First-principles data

GaCu2CaF8 (#12), (010) facet, terminated by 2 F, with CaCu2GaF4 beneath by r2SCAN -> work function 5.5 eV
InLa3O3 (#12), (001) facet, O-terminated, with La beneath by r2SCAN -> work function 2.0 eV
Nb2HfC2 (#71), (001) facet, Hf-terminated, with C beneath by r2SCAN -> work function 3.2 eV
InPt4Sm (#216), (111) facet, In-terminated, with Pt beneath by r2SCAN -> work function 4.5 eV
Al12Si (#204), (110) facet, Al-terminated, with 2 Al beneath by r2SCAN -> work function 4.2 eV
Mn7SrO12 (#204), (211) facet, O-terminated, with 2 Mn (out of SrMn3) and O beneath by r2SCAN -> work function 5.1 eV
Mg5Zn (P4/mmm), (100) surface, ending in 2 Mg (out of 3 Mg) over Mg2Zn by r2SCAN -> work function 3.7 eV
Au2AgCuMg2Sc2 (#115), (001) facet, ScMg-terminated, with CuAu beneath by r2SCAN -> work function 3.4 eV
Sn4CuPd3Sr2 (#115), (100) facet, SrPdCuSn2-terminated, with SrPd2Sn2 beneath by r2SCAN -> work function 3.9 eV
Cr4GeTe8 (#216), (111) facet, Cr-terminated, with 3 Te beneath by r2SCAN+rVV10 -> work function 4.6 eV
Mo15S19 (#176), (0001) facet, S-terminated, with 3 Mo, 3 S and Mo3S3 beneath by r2SCAN -> work function 5.7 eV
Mn5Ge (Cmmm), (110) surface, ending in Mn over Mn, Mn and Ge by r2SCAN -> work function 3.9 eV